* InAgRbF<sub>6</sub> (No. 5): r2SCAN meta-GGA magnetic moment per atom 0.11 Bohr magnetons per atom
* Sn<sub>4</sub>IrNi<sub>3</sub>Sc<sub>2</sub> (No. 115): r2SCAN meta-GGA magnetic moment per atom 0.06 Bohr magnetons per atom
* Rh<sub>3</sub>FeZn<sub>2</sub>O<sub>8</sub> (No. 166): r2SCAN+U magnetic moment per atom 0.00 Bohr magnetons per atom
* La<sub>6</sub>P<sub>5</sub> (No. 12): r2SCAN+rVV10 magnetic moment per atom 0.10 Bohr magnetons per atom
* Ga<sub>3</sub>AuSr<sub>2</sub> (No. 187): r2SCAN meta-GGA magnetic moment per atom 0.09 Bohr magnetons per atom
* Ba2Ga (Pnma): r2SCAN meta-GGA magnetic moment per atom 0.00 Bohr magnetons per atom
* MnAg<sub>6</sub>F<sub>12</sub> (No. 148): r2SCAN+U magnetic moment per atom 0.05 Bohr magnetons per atom
* Cr<sub>2</sub>Zn<sub>2</sub>O<sub>7</sub> (No. 15): r2SCAN+U magnetic moment per atom 0.18 Bohr magnetons per atom
* PuCs<sub>2</sub>B<sub>2</sub>O<sub>7</sub> (No. 15): r2SCAN meta-GGA magnetic moment per atom 0.17 Bohr magnetons per atom
* EuCa<sub>2</sub>SbO<sub>6</sub> (No. 7): r2SCAN meta-GGA magnetic moment per atom 0.60 Bohr magnetons per atom
* Np<sub>2</sub>N (No. 164): r2SCAN meta-GGA magnetic moment per atom 0.00 Bohr magnetons per atom
* Y<sub>6</sub>Te<sub>2</sub>Se (No. 12): r2SCAN+rVV10 magnetic moment per atom 0.00 Bohr magnetons per atom
* PtNiMnNb (No. 47): r2SCAN meta-GGA magnetic moment per atom 0.47 Bohr magnetons per atom
* AuFeY<sub>2</sub>C (No. 123): r2SCAN meta-GGA magnetic moment per atom 0.00 Bohr magnetons per atom
* VY<sub>2</sub>B<sub>6</sub> (No. 191): r2SCAN meta-GGA magnetic moment per atom 0.00 Bohr magnetons per atom
* VNiPd (Imm2): r2SCAN meta-GGA magnetic moment per atom 0.00 Bohr magnetons per atom